Computed values

[GGA-PBEsol] Si2GeO6 in Cc: E_f = -2.44 eV per atom
[r²SCAN] Sn2HfBa3O9 in P-3m1: E_f = -2.88 eV per atom
[LDA] SbAlPAs in Cc: E_f = -0.09 eV per atom
[LDA] Ga3In3As4Sb2 in P3m1 (remark: doubtful: it includes the strain energy of another functional's geometry): E_f = -0.16 eV per atom